Calculated properties

monoclinic C$_2$HfTaV (C2); WC (remark: doubtful: it includes the strain energy of another functional's geometry); excess enthalpy over a mechanical mixture of Immm HfV$_2$C$_2$ and Immm HfTa$_2$C$_2$: 34.44 meV/atom